First-principles data

According to r2SCAN+SOC, Ti6HfAl [P-6m2, #187] (-0.5% biaxial strain in the (0001) plane) has an atomic volume of 17.6 Å³/atom. According to PET-OMat-S (machine-learned potential), WZrSi2 [P21/m] has a lowest zone-centre optic mode frequency (negative when imaginary) of 111.4 cm⁻¹. According to HSE06, SrZnP [C2/m] (on the lattice of CaZnP) has a theoretical band gap of 1.22 eV. According to AM05, MgHg3Se3Te [P3m1] has a B_0 of 47 GPa. According to PBEsol, CaSn2 [P-3m1, #164] (+4.5% uniaxial strain along [11-20]) has an atomic volume of 29.5 Å³/atom. At the r2SCAN+D4 level, RbCdF2Br [P4mm, #99] shows a mean electronic dielectric constant ε_∞ of 2.521, a zero-frequency electronic refractive index (directional average) of 1.588 and a signed birefringence (n_ε − n_ω) of 0.065. At the PBEsol level, CoIr3Sb4TeSe3 [R3] shows an effective mass of electrons of 0.36 m₀. According to r2SCAN+rVV10, MoOBr2I2 [C2/m, #12] (-0.75% biaxial strain in the (001) plane) has a DOS near E_F (about ±0.2 eV) of 0.296 states/eV per atom, a strain-induced change in total energy of 1.471 meV per atom and a mean biaxial stress (tension positive) of -1.094 GPa. At the HSE06 level, Ca2N2F [C2/c, #15] (-1% biaxial strain in the (001) plane) shows a DOS near E_F (about ±0.2 eV) of 0.149 states/eV per atom, a strain-induced change in total energy of 1.149 meV per atom and a mean biaxial stress (tension positive) of -1.259 GPa. According to PBEsol, CuInAg [P21/m] has a B_0 of 103 GPa. According to MACE-MPA-0 (machine-learned potential), BaCa2LaIr [P4/mmm, #123] has an arithmetic mean of the Voigt and Reuss shear moduli of 15.10 GPa, a modulus of elasticity (Hill average) of 38.87 GPa, an elastic modulus C11 of 48.11 GPa, an elastic modulus C12 of 13.90 GPa, an elastic modulus C13 of 19.46 GPa and an elastic modulus C33 of 83.08 GPa. At the r²SCAN level, ordered W0.5Mo0.5Si1.25Ge0.75 [I4mm, #107] shows an atomic volume of 14.0 Å³/atom. According to AM05, ordered BeZn2Se2S0.5Te0.5 [P1, #1] has a harmonic average of the effective mass of holes over crystal directions of 0.347 m₀. According to r2SCAN+D3(BJ), Cd2Ag3 [Immm] has a DOS near E_F (about ±0.2 eV) of 0.263 states/eV per atom. According to PBEsol, CaLaZnSbO6 [Cm, #8] has an arithmetic mean of the Voigt and Reuss shear moduli of 49.06 GPa, a modulus of elasticity (Hill average) of 132.2 GPa, an isotropic Poisson ratio (VRH) of 0.347, a longitudinal acoustic velocity (polycrystalline average) of 5.815 km/s and a transverse acoustic velocity v_T in polycrystalline form of 2.813 km/s. According to r²SCAN, CdIn2SiN4 [I-42m, #121] has an effective mass of electrons of 0.15 m₀.